SevenNet-0 (machine-learned potential) predicts that Ta7Ir (Pm-3) has a B<sub>0</sub> of 219 GPa. PET-OMat-S+D3(BJ) (machine-learned potential) predicts that BeCuGaSe3 (Cc) has a B<sub>0</sub> of 72 GPa. SevenNet-l3i5 (machine-learned potential) gives C5 Cr1 Mo1 Si3 (R3m) a B<sub>0</sub> of 241 GPa. DFT-r2SCAN gives Hg2 Mg2 S1 Se3 (P3m1) a B<sub>0</sub> of 52 GPa. PET-MAD-S 1.6 (machine-learned potential) predicts that ordered Mg<sub>0.5</sub>Zn<sub>0.5</sub>Se (Aem2) has a B<sub>0</sub> of 54 GPa. PET-MAD-S 1.6 (machine-learned potential) predicts that Be8 Hf1 Ta3 (Fmmm) has a B<sub>0</sub> of 148 GPa. PET-OMat-S (machine-learned potential) gives C4 Cr2 Ta1 W1 (C2/m) a B<sub>0</sub> of 243 GPa. r2SCAN+SOC predicts that Bi1 Th1 (P6<sub>3</sub>/mmc) has a B<sub>0</sub> of 68 GPa. DFT-PBEsol predicts that Hf1 Ir2 Mn1 (Fm-3m) has a B<sub>0</sub> of 225 GPa. PET-MAD-S 1.6 (machine-learned potential) predicts that C3 Hf3 N1 V1 (R3m) has a B<sub>0</sub> of 229 GPa. DFT-PBEsol gives Ti5 V4 W1 (P4/mmm) (at a pressure of 4 GPa) a B<sub>0</sub> of 172 GPa. Stillinger-Weber (force field) predicts that cadmium(II) telluride (P6<sub>4</sub>22) has a B<sub>0</sub> of 45 GPa. In the lab, CdTe (zincblende, F-43m) shows a bulk modulus of 42 GPa. DFT-PBEsol predicts that Al1 B1 P2 (R3m) (same cell size and shape as AlBAs<sub>2</sub>) has a B<sub>0</sub> of 60 GPa. vdW-DF3-opt2 predicts that silver gallium ditelluride (P-4m2) has a B<sub>0</sub> of 45 GPa. As measured, AgGaTe2 (chalcopyrite, I-42d) has a bulk modulus of 35.7 GPa. PET-OMat-S (machine-learned potential) gives Cs4 Cu2 P1 Sb1 (Amm2) a B<sub>0</sub> of 15 GPa. DFT-r2SCAN predicts that La2 S7 Zr2 (Fd-3m) has a B<sub>0</sub> of 80 GPa. DFT-r2SCAN gives Mo1 Pd4 (R-3m) a B<sub>0</sub> of 202 GPa. MACE-MPA-0 (machine-learned potential) gives Ag6 Au2 In1 (Immm) a B<sub>0</sub> of 85 GPa. PET-OMat-S (machine-learned potential) predicts that In2 Mg3 Pt2 (R-3m) has a B<sub>0</sub> of 85 GPa. DFT-r2SCAN predicts that BaZnBiH (P3m1) has a B<sub>0</sub> of 41 GPa. MACE-MPA-0 (machine-learned potential) gives As2 Cu1 O6 Pt1 (R3) a B<sub>0</sub> of 35 GPa. vdW-DF-cx gives Ca6 I6 O2 S1 (P-31m) a B<sub>0</sub> of 30 GPa. rVV10 gives Cl6 Mg1 Mn2 (C2/m) (remark: not the ground state) a B<sub>0</sub> of 26 GPa. r2SCAN+D3(BJ) predicts that Nb3 Se8 V1 (P-6m2) has a B<sub>0</sub> of 44 GPa.